{"formula": "GaSn2Ti3Zr3", "sg": "P-62m, no. 189", "xc": "PET-OMat-S (machine-learned potential)", "volume [A^3/atom]": 20.3}
{"formula": "D019 Co3W", "sg": "P63/mmc, no. 194", "case": "biaxial ε∥ = -1.2%, (0001) plane", "xc": "HSEsol", "electronic density of states near the Fermi level (within about 0.2 eV) [states/eV per atom]": 0.209, "spin polarisation in the vicinity of the Fermi level [%]": -18.77, "maximum spin magnetic moment on a single atom [μB]": 1.103}
{"formula": "Ga2PdPtZr2", "sg": "P-6m2, no. 187", "xc": "DFT (PBEsol)", "electronic density of states near the Fermi level (within about 0.2 eV) [states/eV per atom]": 0.527}
{"formula": "Cu3Pt", "sg": "P4/nmm, no. 129", "case": "biaxial ε∥ = -2.4%, (001) plane", "xc": "MEAM (force field)", "volume [A^3/atom]": 12.6}
{"formula": "RuZrNbN2", "sg": "R3m", "xc": "DFT (PBEsol)", "E_f [eV/atom]": -0.92}
{"formula": "KYIn2Cl6", "sg": "R3", "case": "R3 order with 70% unlike pairs", "xc": "hybrid DFT (HSE06)", "remark": "doubtful: it relaxed to a cell whose proportions differ from the given one's by over 8%", "E_f [eV/atom]": -1.77}
{"formula": "ScRuC2", "sg": "P4/nmm", "xc": "PET-OMat-S (machine-learned potential)", "Hill-averaged shear modulus GH [GPa]": 61.56, "VRH Young's modulus [GPa]": 167.5, "C11 [GPa]": 291.8, "C12 [GPa]": 130.3, "C13 [GPa]": 145.4, "C33 [GPa]": 403.4}
{"formula": "Ga2SiSe", "sg": "I-42d, no. 122", "case": "[100]–[001] shear strain: +3%", "xc": "DFT (PBEsol)", "strong optical absorption onset E_onset at 10 μm⁻¹ [eV]": 1.667, "reflectivity at 589 nm [%]": 43.93, "589 nm refractive index": 4.223, "extinction coefficient at 589 nm": 1.687, "193 nm refractive index": 1.018, "extinction coefficient at 193 nm": 2.463}